DFT results

Calculations on Ga3In2P2Sb3 (R3m, No. 160) with GGA-PBEsol yield a heat of formation of -0.11 eV/atom.
Calculations on Rb2CdTiO4 (I-4) with r2SCAN+D3(BJ) (remark: doubtful) yield a directionally averaged hole effective mass (harmonic mean) of 3.415 m_0.
With PET-MAD-S 1.6 (machine-learned potential), we obtain for BaGeF (R-3m, No. 166) a lowest zone-centre optic mode frequency (negative when imaginary) of 79.30 1/cm.
With GGA-PBEsol, we obtain for Mn2Ca3N4 (C2/m, No. 12) (non-spin-polarized) an electronic density of states near the Fermi level (within about 0.4 eV) of 0.514 states/eV per atom and an E − EFM (FM-initialized reference) of 3.78 meV per Mn atom.
With r2SCAN meta-GGA, we obtain for ScInGaAlSe6 (R3) a heat of formation of -0.95 eV/atom.
Calculations on InTi2N MAX phase (under biaxial strain of -1.5% in the (0001) plane) with MS-PBEl yield an electronic density of states near the Fermi level (within about 0.2 eV) of 0.436 states/eV per atom, a ΔE vs. the undeformed cell of 5.262 meV per atom and a direction-averaged in-plane stress σip (positive for tension) of -4.284 GPa.
Calculations on kesterite-type SnZnCu2S4 (under biaxial strain of +2.4% in the (110) plane) with TPSSh yield a calculated Eg^dir of 0.983 eV.
Calculations on PbAg2BaSSe3 (Cm, No. 8) with DFT-LDA yield a calculated VBM–CBM gap of 0.00 eV.
Calculations on Ta2SnS4Se2 (P3m1) with rev-vdW-DF2 yield a V/N of 21.5 A^3/atom.
With GGA-PBEsol, we obtain for D022 InPd3 (-3% biaxial (001) strain at constant perpendicular cell length) an electronic density of states near the Fermi level (within about 0.2 eV) of 0.469 states/eV per atom, an avg. Fermi velocity vF of 5.742 10⁵ m/s, a ΔE vs. the undeformed cell of 36.38 meV per atom and a direction-averaged in-plane stress σip (positive for tension) of -12.96 GPa.
With TM, we obtain for FeTiAs (P-62m) (remark: doubtful) a V/N of 14.4 A^3/atom.
Calculations on Sn2Ni5 (P4/mmm, No. 123) with HSE06 hybrid DFT yield a heat of formation of -0.11 eV/atom.